Simulation summary

According to HISS, V_O defect in amorphous In-Al-Zn oxide, In/Al/Zn = 3/1/2 (24 sampled electron trap sites, EF at the CBM) (remark: a learned potential made the glass; not checked against measurements) has a percentage of sites whose stable charge state is 0 of 54 % and a percentage of sites whose stable charge state is +2 of 46 %.